AgHf4Rh in P4/mmm; HSE06; mean atomic volume: 20 Å3/atom
calcite-type CCdO3; PBEsol; C33: 101.7 GPa; C44: 34.95 GPa; ν (Hill average): 0.347; isotropic aggregate VP: 5.490 km/s; isotropic aggregate VS: 2.658 km/s; ΘD (elastic): 394.1 K
Mg3ZnSe4 in Cm; LDA; reciprocal of the direction-averaged inverse hole effective mass: 0.391 m_e
AsLuNbO8Y in I-4m2; PBEsol; mean atomic volume: 13 Å3/atom
Hg3PbS4 in I-42m; r2SCAN; lowest zone-centre optic mode frequency (negative when imaginary): 13.02 1/cm
MgSe3Zn2 in P31m; PBEsol; n∞ (orientational average): 2.522
BaYAgSe3 in Cmcm; PBEsol; calculated smallest valence-to-conduction band gap at the same k-point: 1.474 eV
CdS16W4Zn3 in P2; HSE06; calculated Eg: 0.0 eV